{"formula": "cubic Ta-W-Mo compound TaW₂Mo", "sg": "F4̄3m", "xc": "r²SCAN", "electronic DOS in a window of about ±0.2 eV centered on the Fermi energy [states/eV per atom]": 0.391, "mean magnitude of the group velocity on the Fermi surface [10⁵ m/s]": 8.039}
{"formula": "Ag3Pd3Sn2", "sg": "Pm", "case": "on the lattice of Ag3Cu3Sn2", "xc": "AM05", "electronic DOS in a window of about ±0.2 eV centered on the Fermi energy [states/eV per atom]": 0.338}
{"formula": "CsCl-type YRh", "case": "at 4 GPa", "xc": "r²SCAN", "electronic DOS in a window of about ±0.2 eV centered on the Fermi energy [states/eV per atom]": 0.491, "mean magnitude of the group velocity on the Fermi surface [10⁵ m/s]": 5.271}
{"formula": "tetragonal strontium titanium niobium oxide (Sr₂TiNbO₆)", "sg": "P4/mmm", "case": "under biaxial strain of +0.8% in the (100) plane", "xc": "GGA-PBE", "electronic DOS in a window of about ±0.2 eV centered on the Fermi energy [states/eV per atom]": 0.207, "strain energy Es [meV atom⁻¹]": 1.889, "mean biaxial stress (tension positive) [GPa]": 2.809}